First-principles data

RPBE//rev-vdW-DF2 predicts that Cp adsorbed on Al/Ni-terminated NiAl(110) precovered with 2.4 Ni(Cp) per nm² (simulation cell of 1.64 nm² in the surface plane) (remark: the same calculation in rev-vdW-DF2 missed its lab check on clean surfaces; the clean surface's cell may differ in width) has a change in adsorption energy from the clean surface (positive if weaker) of 1.24 eV.
r2SCAN+rVV10 predicts that HCl adsorbed on fluorinated hexagonal La2O3(0001), with 15.0 F per nm² (molecular adsorption, coverage 0.83 nm⁻²) (remark: not checked against measurements; one of several forms of this termination; the surface is metastable, as it has a lower form; at best metastable, as a reacted form is lower in r2SCAN+rVV10) has an adsorption energy (negative if bound) of -0.43 eV.
r²SCAN predicts that a Zn substitutional on Al in B3 AlP (charge state -1) has a distance from Zn to P (the 4 nearest P) of 2.37 Å and a stretching force constant between Zn and P (the 4 nearest P) of 4.3 eV/Å².
harmonic transition-state theory on rev-vdW-DF2 predicts that *CH$_{3}$NC(CH$_{2}$)N → *CH$_{2}$NC(CH$_{2}$)N + *H on NiSi$_{2}$(111) (Si-terminated) (remark: this method missed its lab check on barriers) has a log10 of the forward rate constant in s⁻¹ (200 °C) of 1.5, a log10 of the forward rate constant in s⁻¹ (300 °C) of 3.6, a log10 of the forward rate constant in s⁻¹ (400 °C) of 5.0 and a log10 of the backward rate constant in s⁻¹ (300 °C, per site at unit coverages) of 7.8.